Calculated properties

formula & case & theory & remark & adiabatic ionization energy [eV] \\
\hline
gaseous NbCl4(NHtBu) & name: (tert-butylamido)tetrachloroniobium & r²SCAN-D4//ωB97X-D3(BJ) & not checked against measurements; the ion is at best metastable & 8.34 \\